formula & case & functional & remark & result \\
\hline
dissociation of adsorbed SiH$_{2}$F into SiH$_{2}$* and F* on Si-terminated t-WSi$_{2}$(112) (tetragonal) & - & rev-vdW-DF2 & not checked against measurements & reaction energy (each species adsorbed separately) -0.52 eV \\
CH$_{3}$N(CH$_{3}$)CH$_{2}$CHN(CH$_{3}$)CH$_{3}$* → CH$_{3}$N(CH$_{3}$)CHCHN(CH$_{3}$)CH$_{3}$* + H* on Co(0001) & - & RPBE//rev-vdW-DF2 & not checked against measurements & reaction energy (each species adsorbed separately) -0.09 eV \\
Al(CH$_{3}$) + H → Al + CH$_{4}$ (all species adsorbed on Mo(111)) & - & rev-vdW-DF2 & this method puts whole depositions too far uphill & reaction energy (each species adsorbed separately) 0.15 eV \\
bond scission in SiH$_{3}$I* yielding SiH$_{3}$* + I* on TiSi$_{2}$(111) (Strukturbericht C54, Si-terminated, 15.4 preadsorbed Si* per nm²) & surface cell area 1.36 nm² & RPBE//rev-vdW-DF2 & not checked against measurements; the surface itself rearranges; the layer rearranges into a lower form than its reference; the layer is metastable & reaction energy (each species adsorbed separately) -1.40 eV \\
the reaction BF3* → BF2* + F* on Ir(111) & - & r2SCAN+rVV10//rev-vdW-DF2 & not checked against measurements & reaction energy (each species adsorbed separately) 0.73 eV \\
amorphous Si3N4 with 4.3 NH2 and 4.3 NH per nm² & reaction N-[C2H6ClSi]* + HfCl4 → N-HfCl3* + [C2H6ClSi]Cl at a full inhibitor layer of dichlorodimethylsilane (bound by SiMe2Cl2 + H* → SiC2H6Cl* + HCl; 2.6 per nm²), less one molecule per cell,, 1.16 nm² cell & ωB97M-V//r2SCAN+rVV10 & not checked against measurements; its edge-sharing tetrahedra may be unusually reactive; one patch of a glass that a learned potential made; the slab has a lower form & reaction energy (from the separated reactants to the separated products) 0.43 eV \\
Al(N(CH$_{3}$)$_{2}$)F* → AlF* + N(CH$_{3}$)$_{2}$* on the Al-terminated Al$_{3}$Ta(110) surface & - & optB88-vdW//rev-vdW-DF2 & this method puts whole depositions too far uphill & reaction energy (each species adsorbed separately) 0.67 eV \\
H-terminated Si(111) (one H per surface Si atom) & etch step (*Si)3SiH + I(g) → (*Si)3Si• + HI(g) (I• taking H), 1.15 nm² surface cell & r2SCAN+rVV10 & not checked against measurements; the product is barely a minimum; without the halogen atom's spin-orbit coupling & reaction energy (from the separated reactants to the adsorbed products, before desorption) -0.11 eV \\